According to ωB97M-V//r²SCAN+rVV10, the reaction Mo(CO)6 → Mo(CO)5* + CO at a full inhibitor layer of 2,2,6,6-tetramethyl-3,5-heptanedione (enol) (bound by Hthd + NH2* → C11H19O2* + NH3; 1.7 per nm²), less one molecule per cell, on amorphous Si3N4 with surface densities of 4.3 NH2 and 4.3 NH per nm² (1.16 nm² surface unit cell) (remark: not checked against measurements; its edge-sharing tetrahedra may be unusually reactive; one patch of a glass that a learned potential made; the reference layer relaxed to a lower form; the slab has a lower form) has an apparent barrier (transition state vs. separated reactants) of 0.45 eV, an activation barrier from the adsorbed state of 1.20 eV, a change in transition-state energy on inhibition, inhibited minus uninhibited, most favourable site on each surface of -0.12 eV, an adsorbed-product state energy with respect to the isolated reactants of 0.08 eV and a reaction energy from the separated reactants to the separated products of 0.20 eV. At the ωB97M-V//r²SCAN+rVV10 level, the reaction O-H* + Ru(tmm)(CO)3 → O-Ru(CO)3(tmm·H)* (Ru(tmm)(CO)3 = tricarbonyl(trimethylenemethane)ruthenium) at a full inhibitor layer of bis(dimethylamino)dimethylsilane (bound by SiMe2(NMe2)2 + H* → SiC4H12N* + C2H7N; 0.7 per nm²) on methyl-terminated amorphous SiO2 with residual OH (2.8 Si-CH3 and 1.4 OH per nm²), a model of SiOCH (1.45 nm² surface unit cell) (remark: not checked against measurements; one patch of a glass that a learned potential made; the slab may have a lower form) shows an apparent barrier (transition state vs. separated reactants) of 1.39 eV, an activation barrier from the adsorbed state of 2.01 eV, a change in transition-state energy on inhibition, inhibited minus uninhibited, most favourable site on each surface of 0.76 eV and an adsorbed-product state energy with respect to the isolated reactants of 0.24 eV. According to r²SCAN+rVV10, the reaction MoCl5 → MoCl4* + Cl* at a full inhibitor layer of pivalic acid (bound by tBuCOOH → C5H9O2* + ½ H2; 3.9 per nm²), less one molecule per cell, on bare TiN(100) (1.78 nm² cell) (remark: not checked against measurements) has an apparent barrier (transition state vs. separated reactants) of -1.44 eV and a change in transition-state energy on inhibition, inhibited minus uninhibited, most favourable site on each surface of 4.19 eV. At the optB88-vdW//r²SCAN+rVV10 level, the reaction MoCl5 → MoCl4* + Cl* at a full inhibitor layer of butyl(dimethylamino)dimethylsilane (bound by SiMe2(nBu)(NMe2) + H* → SiC6H15* + C2H7N; 2.7 per nm²), less one molecule per cell, on a-Al2O3 slab with 7.2 surface OH per nm² (1.11 nm² surface unit cell) (remark: not checked against measurements; an unconfirmed saddle; one patch of a glass that a learned potential made; the reference layer relaxed to a lower form; the slab has a lower form) shows an apparent barrier (transition state vs. separated reactants) of -0.20 eV, an activation barrier from the adsorbed state of 1.08 eV and a change in transition-state energy on inhibition, inhibited minus uninhibited, most favourable site on each surface of 1.38 eV.